Formula & Symmetry & Case & Theory & Remark & Result \\
\hline
Sr2GeO4 & I4/mmm & - & DFT (r2SCAN) & - & average phonon frequency of the Sr atoms 153 cm-1; average phonon frequency of the Ge atoms 276 cm-1; average phonon frequency of the O atoms 405 cm-1 \\
KCr(SO4)2 & P-3 & - & r2SCAN+U & - & maximum phonon wavenumber 1284 cm-1; first moment of the normalized phonon density of states 497 cm-1; Debye temperature θ$_{D}$ from the average phonon frequency 953 K; maximum phonon gap width Δω$_{max}$ 333 cm-1; ZPE 92.4 meV per atom; c$_{V}$(298 K) 0.685 kJ/(kg K) \\
GaFeLa$_{2}$O$_{6}$ & P2$_{1}$/c & - & r2SCAN+U & - & formation energy -2.94 eV per atom \\
CrCuSbO$_{6}$ & P4$_{2}$nm & calculated at 600 K & r2SCAN+U & - & cubic anharmonicity of the forces at classical thermal amplitudes as a percentage of the harmonic term 20; four-phonon share of heat-carrying phonon scattering in per cent 6; percent of lattice heat conduction due to interband phonon tunneling 10 \\
MgBe2P2 & P-3m1 & at 600 K & DFT (r2SCAN) & - & κ$_{lat}$ (a axis) 6.6 W/mK; lattice thermal conductivity along the b axis 6.6 W/mK; c-axis lattice thermal conductivity 4.9 W/mK \\
NiNb$_{4}$P & P4/mcc & - & DFT (r2SCAN) & - & λ$_{ep}$ 0.53; share of the total EPC constant due to the three lowest-frequency phonon branches 15 %; superconducting transition temperature 2.0 K; superconducting critical temperature T$_{c}$ (anisotropic calculation) 2.2 K; McMillan superconducting critical temperature 2.2 K; Allen–Dynes T$_{c}$ 2.2 K \\
Zn$_{2}$HgS$_{3}$ & Fdd2 & CB electrons & r2SCAN+SOC & - & maximum S²σ/τ at 300 K 1.6 ×10¹⁰ W/(m K² s); maximum S²σ/τ at 600 K 4.2 ×10¹⁰ W/(m K² s); maximum S²σ/τ at 900 K 7.5 ×10¹⁰ W/(m K² s) \\
PdSiSe3 & C2/m & electrons & HSE06+SOC & - & Seebeck coefficient at 600 K and a carrier concentration of 1e+18 cm⁻³ -569 μV K⁻¹; Seebeck coefficient at 600 K and a carrier concentration of 1e+19 cm⁻³ -373 μV K⁻¹; Seebeck coefficient at 600 K and a carrier concentration of 1e+20 cm⁻³ -192 μV K⁻¹; Seebeck coefficient at 600 K and a carrier concentration of 1e+21 cm⁻³ -77 μV K⁻¹ \\
AgCd2GaS4 & Pmn21 & Cd 3d5/2 core level & hybrid DFT (HSE06) & - & binding energy E$_{B}$ (E$_{VBM}$ = 0) 401.67 eV \\
barium holmium palladium oxide BaHo$_{2}$PdO$_{5}$ & P4/mbm, #127 & at a temperature of 300 K & DFT (r2SCAN) & - & phonon frequency below which 50% of the heat is carried 62 cm-1; phonon frequency below which 90% of the heat is carried 303 cm-1 \\
BaZnCO$_{3}$F$_{2}$ & P6$_{3}$/m & - & DFT (r2SCAN) & - & ω$_{LO}$,max 1541 cm-1 \\
Cd2Sn2Sb3As & C2 & - & r2SCAN+SOC & The undoped crystal's own electrons and holes change the coefficient by 10 μV/K or more up to 10¹⁹ per cm³ at 300 K, up to 10¹⁹ at 600 K and up to 10²⁰ at 900 K, and the second set's often at heavier doping and lower temperature too. Those values, of which some even have their sign reversed, hang on the gap, and on giving electrons and holes the same relaxation time. r2SCAN usually makes a gap too narrow. HSE06 gives these bands a gap of 0.04 eV & undoped conductivity-to-relaxation-time ratio in the third most conductive principal direction at 300 K 0.33 ×10¹⁸ per Ω m s; undoped conductivity-to-relaxation-time ratio in the third most conductive principal direction at 600 K 1.0 ×10¹⁸ per Ω m s; undoped conductivity-to-relaxation-time ratio in the third most conductive principal direction at 900 K 2.2 ×10¹⁸ per Ω m s \\
CoCrV4O12 & P1 & - & r2SCAN+U & - & maximum phonon wavenumber 1001 cm-1; highest zone-centre LO frequency 991 cm-1; first moment of the normalized phonon density of states 397 cm-1; Debye temperature θ$_{D}$ from the average phonon frequency 762 K; maximum phonon gap width Δω$_{max}$ 41 cm-1; ZPE 73.8 meV per atom \\
PdYAs & Pnma & - & r2SCAN+SOC & The undoped crystal's own electrons and holes change the coefficient by 10 μV/K or more up to 10¹⁹ per cm³ at 300 K, up to 10²⁰ at 600 K and up to 10²⁰ at 900 K, and the second set's often at heavier doping and lower temperature too. Those values, of which some even have their sign reversed, hang on the gap, and on giving electrons and holes the same relaxation time. r2SCAN can close a real gap. HSE06 gives these bands a gap of 0.02 eV & ratio of electrical conductivity to relaxation time at 300 K without doping 2.9 ×10¹⁸ per Ω m s; ratio of electrical conductivity to relaxation time at 600 K without doping 7.8 ×10¹⁸ per Ω m s; ratio of electrical conductivity to relaxation time at 900 K without doping 13 ×10¹⁸ per Ω m s \\
MoO$_{2}$F & Cm & - & r2SCAN+U & - & total magnetic moment per atom 0.00 Bohr magnetons per atom \\
stannite-type copper magnesium tin sulfide & - & calculated at 300 K & DFT (r2SCAN) & - & 50% thermal conductivity accumulation frequency at 100 nm grain size 46 cm-1; 90% thermal conductivity accumulation frequency at 100 nm grain size 87 cm-1 \\